DFT results

[r²SCAN] LuCuS2 in Pnma: elastic shear modulus = 38 GPa, modulus of elasticity in tension = 98 GPa
[r2SCAN+U] FeOs2O6 in C2/m: FM stabilisation energy against the most favourable competing order = 67 meV per magnetic atom
[r2SCAN+rVV10] V3Ni5Be8 in I4/mmm: formation enthalpy = -0.27 eV per atom
[r²SCAN] ordered K0.5Li0.5N3 in C2: theoretical smallest direct band-gap energy Eg,dir = 4.60 eV
[r²SCAN] NaBaAlF6 in F-43m: formation enthalpy = -3.81 eV per atom
[r2SCAN+rVV10] IrSCl3 in Cm: theoretical Eg (freestanding monolayer) = 2.35 eV
[GGA-PBEsol] SrSm2BeO5 in I4/mcm: Hubbard-I f-to-conduction-band excitation energy = 6.5 eV
[HSE] FeAsSe in P21/c: theoretical band gap Eg = 1.14 eV; vs observed: band gap 0.6 eV (arsenopyrite type, ceramic, thermal gap, from resistivity at 600-900 K, resistivity vs temperature)
[r2SCANh] Ca3PN in Pnma: theoretical smallest direct band-gap energy Eg,dir = 2.13 eV, mass per unit volume = 2.63 g/cc, energy relative to competing phases = -104 meV atom⁻¹
[GGA-PBE] KRhS2 in R-3m: mean atomic volume = 20.3 A^3/atom
[r2SCAN+U] FeOCl in Pmmn: theoretical band gap Eg = 2.17 eV; vs observed: band gap 1.9 eV
[r2SCAN+rVV10] double perovskite Ba2LuBiO6: mean atomic volume = 15.5 A^3/atom
[r2SCAN+U+rVV10] K2Co3O6 in P1: formation enthalpy = -1.22 eV per atom
[r2SCAN+rVV10] AlCrO3 in R-3: mass per unit volume = 4.67 g/cc, energy relative to competing phases = 17 meV atom⁻¹, crystal binding energy relative to isolated atoms = 6.12 eV per atom
[r2SCAN+U] Cs3MnCl5 in I4/mcm: mean atomic volume = 35.4 A^3/atom
[r²SCAN] CuHg2InTe4 in I-42m: mass per unit volume = 6.89 g/cc, energy relative to competing phases = 1 meV atom⁻¹, crystal binding energy relative to isolated atoms = 2.32 eV per atom, Fermi-level density of states = 0.002 per eV per atom
[r²SCAN] Na2NiAs2 in Cmcm: mean atomic volume = 20.9 A^3/atom
[DD-r2SCANH] NaHPO3F in Cc: theoretical band gap Eg = 10.62 eV
[r²SCAN] CaFeN2 in P-1: mass per unit volume = 3.89 g/cc, crystal binding energy relative to isolated atoms = 4.66 eV per atom
[r2SCAN+rVV10] KBiHfS4 in Cm: formation enthalpy = -1.30 eV per atom
[r2SCAN+U] Ba4Fe3O10 in C2/m: net spin moment = 0.00 μ_B/atom
[r²SCAN] CaLaNi2C4 in Amm2: net spin moment = 0.00 μ_B/atom
[GGA-PBE] Cr2CuAu in P4/mmm: mean atomic volume = 14.3 A^3/atom
[r²SCAN] In3GaS4 in P-6m2: electronic contribution to the dielectric constant from r2SCAN = 5.81